Simulation summary

Formula  Symmetry  System  lab value  Method  Remark  Result
Cu3Pd3C2  R32  -  -  PET-OMat-S (machine-learned potential)  -  shear modulus (Hill average) 44.80 GPa; Young's modulus (Hill average) 117.5 GPa; elastic constant C11 159.8 GPa; elastic constant C12 70.52 GPa; elastic constant C13 79.70 GPa; elastic constant C33 156.6 GPa
CoCuAgAl3  I4/mmm  -  -  PET-OMat-S (machine-learned potential)  -  shear modulus (Hill average) 47.61 GPa; Young's modulus (Hill average) 126.5 GPa; elastic constant C11 217.7 GPa; elastic constant C12 56.44 GPa; elastic constant C13 104.8 GPa; elastic constant C33 143.9 GPa
ordered ZnGa1.5Al0.5O4  R-3m  -  -  MACE-MPA-0+D3(BJ) (machine-learned potential)  -  shear modulus (Hill average) 78.17 GPa; Young's modulus (Hill average) 204.7 GPa; elastic constant C11 303.9 GPa; elastic constant C12 130.0 GPa; elastic constant C13 106.7 GPa; elastic constant C33 312.8 GPa
ordered HgS0.25Te0.75  P3m1  -  -  PET-OMat-S (machine-learned potential)  -  shear modulus (Hill average) 13.13 GPa; Young's modulus (Hill average) 35.07 GPa; elastic constant C11 53.39 GPa; elastic constant C12 29.72 GPa; elastic constant C13 22.70 GPa; elastic constant C33 62.86 GPa
SrCd2Bi2  P-3m1  -  -  MACE-MPA-0 (machine-learned potential)  -  shear modulus (Hill average) 7.20 GPa; Young's modulus (Hill average) 20.01 GPa; elastic constant C11 48.12 GPa; elastic constant C12 22.72 GPa; elastic constant C13 20.06 GPa; elastic constant C33 51.16 GPa
BiSeO  I4/mmm  -  -  DFT-PBEsol  -  shear modulus (Hill average) 19.92 GPa; Young's modulus (Hill average) 55.06 GPa; elastic constant C11 131.6 GPa; elastic constant C12 78.67 GPa; elastic constant C13 43.30 GPa
auricupride (AuCu3)  -  -  C11 190.7 GPa (fcc, single crystal, ordered), C12 138.3 GPa (fcc, single crystal, ordered), C44 68 GPa (L1_2, single crystal, 298 K); AuCu3 (fcc, Fm-3m): Young's modulus 114.74 GPa (polycrystal)  EAM (force field)  -  shear modulus (Hill average) 24.35 GPa; Young's modulus (Hill average) 67.80 GPa; elastic constant C11 116.3 GPa; elastic constant C12 98.69 GPa; elastic constant C44 46.64 GPa; Poisson's ratio (Hill average) 0.392
MoTlO4  Cmmm  -  -  MACE-MPA-0 (machine-learned potential)  -  shear modulus (Hill average) 49.22 GPa; Young's modulus (Hill average) 134.0 GPa; Poisson's ratio (Hill average) 0.361; longitudinal speed of sound in a polycrystal 5.501 km/s; transverse speed of sound in a polycrystal 2.565 km/s; elastic Debye temperature 361.3 K
Y3TiN  Pm-3m  -  -  PET-OMat-S (machine-learned potential)  -  shear modulus (Hill average) 42.23 GPa; Young's modulus (Hill average) 106.1 GPa; elastic constant C11 121.2 GPa; elastic constant C12 48.42 GPa; elastic constant C44 46.65 GPa; Poisson's ratio (Hill average) 0.257
Na2H4InO4Br  P4/nmm  -  -  SevenNet-l3i5+D3(BJ) (machine-learned potential)  -  shear modulus (Hill average) 12.68 GPa; Young's modulus (Hill average) 33.80 GPa; elastic constant C11 42.86 GPa; elastic constant C12 28.19 GPa; elastic constant C13 28.91 GPa; elastic constant C33 45.25 GPa
Nb2W2CN2  C2  C2 atomic arrangement  -  PET-MAD-S 1.6 (machine-learned potential)  -  shear modulus (Hill average) 111.5 GPa; Young's modulus (Hill average) 296.9 GPa; highest zone-centre vibration of the computed cell 722.4 cm⁻¹; energy relative to the Imm2 order -9.611 meV/atom; Poisson's ratio (Hill average) 0.332; longitudinal speed of sound in a polycrystal 6.047 km/s
NiPtCu6  P4/mmm  -  -  PET-OMat-S (machine-learned potential)  -  shear modulus (Hill average) 56.20 GPa; Young's modulus (Hill average) 151.2 GPa; elastic constant C11 260.7 GPa; elastic constant C12 86.92 GPa; elastic constant C13 142.6 GPa; elastic constant C33 194.4 GPa
V3WNi3Si5  R3m  -  -  MACE-MPA-0 (machine-learned potential)  -  shear modulus (Hill average) 39.10 GPa; Young's modulus (Hill average) 107.8 GPa; elastic constant C11 164.6 GPa; elastic constant C12 121.8 GPa; elastic constant C13 135.9 GPa; elastic constant C33 255.1 GPa
La6FeCoC8  P-1  -  -  PET-OMat-S (machine-learned potential)  -  shear modulus (Hill average) 26.63 GPa; Young's modulus (Hill average) 72.66 GPa; Poisson's ratio (Hill average) 0.364; longitudinal speed of sound in a polycrystal 4.446 km/s; transverse speed of sound in a polycrystal 2.054 km/s; elastic Debye temperature 267.0 K
La2Rh2PdSn3  Amm2  -  -  PET-MAD-S 1.6 (machine-learned potential)  -  shear modulus (Hill average) 22.98 GPa; Young's modulus (Hill average) 63.10 GPa; Poisson's ratio (Hill average) 0.373; longitudinal speed of sound in a polycrystal 3.674 km/s; transverse speed of sound in a polycrystal 1.654 km/s; elastic Debye temperature 194.2 K
C18Cl12  C2/c  -  -  PET-MAD-S 1.6+D3(BJ) (machine-learned potential)  -  shear modulus (Hill average) 4.96 GPa; Young's modulus (Hill average) 11.91 GPa; Poisson's ratio (Hill average) 0.199
VPd2Au  R-3m  -  -  DFT-PBEsol  doubtful: differences from other cells or methods may come from unequal k-meshes, smearings or other settings  shear modulus (Hill average) 57.62 GPa; Young's modulus (Hill average) 157.3 GPa; elastic constant C11 290.5 GPa; elastic constant C12 171.0 GPa; elastic constant C13 129.8 GPa; elastic constant C33 313.3 GPa
Zr3NbMg2C2  P-3m1  P3m1 order with 0% unlike pairs  -  MACE-MPA-0 (machine-learned potential)  -  shear modulus (Hill average) 24.36 GPa; Young's modulus (Hill average) 65.88 GPa; highest zone-centre vibration of the computed cell 505.1 cm⁻¹; energy relative to the P3m1 order with 17% unlike pairs 5.174 meV/atom; Poisson's ratio (Hill average) 0.352; longitudinal speed of sound in a polycrystal 4.613 km/s
CaCuAuSn2  P1  -  -  SevenNet-0 (machine-learned potential)  -  shear modulus (Hill average) 9.11 GPa; Young's modulus (Hill average) 25.92 GPa; highest zone-centre vibration of the computed cell 194.4 cm⁻¹; energy relative to the P2/c order 1.324 meV/atom; Poisson's ratio (Hill average) 0.422; longitudinal speed of sound in a polycrystal 2.981 km/s
In3AlO6  Cmc21  -  -  DFT-PBEsol  -  shear modulus (Hill average) 59.26 GPa; Young's modulus (Hill average) 158.3 GPa; Poisson's ratio (Hill average) 0.336; longitudinal speed of sound in a polycrystal 6.079 km/s; transverse speed of sound in a polycrystal 3.023 km/s
Fe5Pt4Ni  Pmmm  -  -  EAM (force field)  -  shear modulus (Hill average) 47.32 GPa; Young's modulus (Hill average) 131.0 GPa; Poisson's ratio (Hill average) 0.384; longitudinal speed of sound in a polycrystal 4.113 km/s; transverse speed of sound in a polycrystal 1.782 km/s; elastic Debye temperature 258.5 K
MgIn2SnN4  Pmm2  -  -  PET-MAD-S 1.6 (machine-learned potential)  -  shear modulus (Hill average) 63.03 GPa; Young's modulus (Hill average) 164.8 GPa; Poisson's ratio (Hill average) 0.307; longitudinal speed of sound in a polycrystal 5.991 km/s; transverse speed of sound in a polycrystal 3.159 km/s; elastic Debye temperature 435.4 K
Lu2W2C3  C2/m  -  -  SevenNet-l3i5 (machine-learned potential)  -  shear modulus (Hill average) 66.42 GPa; Young's modulus (Hill average) 175.4 GPa; Poisson's ratio (Hill average) 0.321; longitudinal speed of sound in a polycrystal 4.458 km/s; transverse speed of sound in a polycrystal 2.291 km/s; elastic Debye temperature 316.0 K
WRu8  I4/mmm  -  -  PET-OMat-S (machine-learned potential)  -  shear modulus (Hill average) 150.2 GPa; Young's modulus (Hill average) 383.8 GPa; elastic constant C11 528.9 GPa; elastic constant C12 108.7 GPa; elastic constant C13 227.1 GPa; elastic constant C33 406.3 GPa